Simulation summary

| compound | symmetry | method | result |
|---|---|---|---|
| AcAmN2 | R-3m | DFT (r2SCAN) | Am–N nearest-neighbor distance 2.53 angstrom; Ac–N nearest-neighbor distance 2.73 angstrom |
| NiCr2S4 | Fd-3m | DFT (r2SCAN) | Ni–S nearest-neighbor distance 2.23 angstrom; Cr–S nearest-neighbor distance 2.39 angstrom |
| Au6Zn7 | R-3m | DFT (r2SCAN) | NN Zn–Zn separation 2.57 angstrom; Au–Zn nearest-neighbor distance 2.69 angstrom |
| Sr2AtO6H | P1 | DFT (r2SCAN) | O–H nearest-neighbor distance 0.98 angstrom; At–O nearest-neighbor distance 1.94 angstrom; Sr–O nearest-neighbor distance 2.50 angstrom |
| MgNb2Ir2 | P4/mbm | DFT (r2SCAN) | Nb–Ir nearest-neighbor distance 2.67 angstrom; NN Mg–Mg separation 2.95 angstrom |
| ordered SrZn2Sn1.5Ge0.5 | P-4m2 | DFT (r2SCAN) | Zn–Sn nearest-neighbor distance 2.63 angstrom; Zn–Ge nearest-neighbor distance 2.71 angstrom; Sr–Sn nearest-neighbor distance 3.49 angstrom |
| Cs(C2HO4)(C2H2O4)·2H2O | P-1 | r2SCAN+rVV10 | H–O nearest-neighbor distance 0.97 angstrom; C–O nearest-neighbor distance 1.22 angstrom; Cs–O nearest-neighbor distance 3.00 angstrom |
| KNaPbF6 | P-31c | DFT (r2SCAN) | Pb–F nearest-neighbor distance 2.08 angstrom; Na–F nearest-neighbor distance 2.30 angstrom; K–F nearest-neighbor distance 2.67 angstrom |
| CaInGaF6 | P312 | DFT (r2SCAN) | Ga–F nearest-neighbor distance 1.90 angstrom; Ca–F nearest-neighbor distance 2.26 angstrom; In–F nearest-neighbor distance 2.76 angstrom |
| Y3Ru2Zn4 | C2/m | DFT (r2SCAN) | Ru–Zn nearest-neighbor distance 2.50 angstrom; Y–Ru nearest-neighbor distance 2.93 angstrom; Y–Zn nearest-neighbor distance 2.99 angstrom |
| Mg3Pd2Ga7 | R-3m | DFT (r2SCAN) | Pd–Ga nearest-neighbor distance 2.57 angstrom; NN Ga–Ga separation 2.60 angstrom; Mg–Ga nearest-neighbor distance 3.08 angstrom; Mg–Pd nearest-neighbor distance 3.08 angstrom |
| ordered Zr1.5Ti0.5Sn | Ibam | DFT (r2SCAN) | NN Ti–Ti separation 2.89 angstrom; NN Zr–Zr separation 2.89 angstrom; Ti–Sn nearest-neighbor distance 2.93 angstrom; Zr–Sn nearest-neighbor distance 2.95 angstrom |
| Heusler Rh2MnSn | - | DFT (r2SCAN) | Rh–Mn nearest-neighbor distance 2.71 angstrom; Rh–Sn nearest-neighbor distance 2.71 angstrom |
| PtZn5 | C2/m | DFT (r2SCAN) | NN Zn–Zn separation 2.69 angstrom; Pt–Zn nearest-neighbor distance 2.70 angstrom |
| RbInI3 | P-1 | r2SCAN+rVV10 | In–I nearest-neighbor distance 2.76 angstrom; NN In–In separation 2.76 angstrom; Rb–I nearest-neighbor distance 3.70 angstrom |
| C6H9CdCl2N3S | P-1 | r2SCAN+rVV10 | N–H nearest-neighbor distance 1.02 angstrom; C–H nearest-neighbor distance 1.08 angstrom; C–N nearest-neighbor distance 1.31 angstrom; NN N–N separation 1.37 angstrom; C–S nearest-neighbor distance 1.70 angstrom; H–Cl nearest-neighbor distance 2.28 angstrom |